Simulation summary

Calculations on interstitial Ta in monoclinic ZrO2 (P21/c) with DD-RSH-CAM (remark: a lower state may be missing; an unsure finite-size correction; this method missed its lab check on levels) yield an emission width at 300 K (electron capture at charge +5) of 0.69 eV.
Calculations on Ti2AlN (P63/mmc) with r2SCAN (remark: not checked against measurements) yield a Fermi surface area summed over both spins of 22.2 Å⁻², a mean Fermi velocity of 4.34 ×10⁵ m/s and a density of states at the Fermi level of 0.458 states/(eV atom).